Computed values

crystal & space group & case & method & remark & computed band gap [eV] \\
\hline
Cu4Sn & No. 87 & - & HSE & - & 0.00 \\
Cs2Rb2NaLi3S4 & Fmm2 & - & HSE & - & 3.65 \\
MgTlBiCl6 & No. 149 & -1.2% biaxial strain in the (11-20) plane & r²SCAN & - & 3.98 \\
Sc2GaAlN4 & No. 82 & +1.6% biaxial strain in the (001) plane & BEEF-vdW & - & 2.92 \\
Hf5SnSe12 & No. 22 & - & DFT-LDA & - & 0.00 \\
Ca4AsSbO & No. 107 & +0.8% biaxial strain in the (100) plane & r2SCAN+D3(BJ) & - & 1.45 \\
InGeAlTe3 & P3m1 & - & HSE & - & 0.00 \\
SrCuAgGeS3Se & P1 & at 8 GPa & HISS & doubtful: this method may have relaxed the cell to another structure than the given one & 2.10 \\
YGaN2 & No. 160 & - & HSE & - & 2.34 \\
RbSr2TaO5 & No. 71 & on the lattice of RbBa2TaO5 & GW (G0W0@HSE06) & - & 5.16 \\
NaInTe2 & No. 122 & - & HSE & - & 2.13 \\
Ca4N2HCl & No. 166 & - & optB86b-vdW & - & 2.26 \\